crystal & case & theory & remark & lower limit of the common logarithm of the Mo(110)-to-SiO$_2$ uptake-rate ratio at 250 °C & upper estimate of log10 of the uptake rate on Mo(110) relative to SiO$_2$ at 250 °C \\
\hline
clean Mo(110) surface versus an a-SiO$_2$ surface with 4.1 OH groups per nm² & initial uptake of MoO2Cl2 after the inhibitor pivalic acid (100 Pa; a full layer wherever it stays), 10 Pa precursor partial pressure & transition-state theory on optB88-vdW//r2SCAN+rVV10 (no better than guessing on published processes) & r2SCAN+rVV10 missed its lab check on sticking probabilities; first steps on ideal surfaces, not a film's selectivity; one patch of a glass that a learned potential made; the limits are for a further step that takes 1 s or no time; the slab has a lower form; this approach missed its lab check on selectivity & -0.5 & 4.3 \\